Simulation summary

Task: estimate the r2SCAN ΔSCF result for a nitrogen–aluminum divacancy in wurtzite AlN (No. 186) (charge 0, atom: Al with 3 N at 1.80 to 1.82 Å, 2.3 Å from the defect) (remark: such values missed their lab check, which had only other elements).
Answer: initial-state part of the Al 2p shift (relative to the perfect crystal) 1.09 eV

Task: estimate the PBEsol ΔSCF on HSE06 geometries result for an Al atom (bonded to 5 O at 1.82 to 1.97 Å; 1.6 Å from the defect's centre; 0.1 Å into the amorphous ZrO2 from the interface) at an O vacancy (charge +1; spin moment 1 μB; 1.7 Å into the amorphous ZrO2 from the interface) in a stack of amorphous ZrO2 on amorphous Al2O3 (remark: atoms' shifts narrowly missed their lab check; one small model of the interface; includes a wider rearrangement of the stack; the carrier is trapped on other atoms nearby; the frozen core made Al's shifts 12% off in test molecules).
Answer: initial-state part of the Al 2p shift (relative to the same atom without the defect) -0.08 eV and final-state (screening) part of the Al 2p shift (relative to the same atom without the defect) -0.03 eV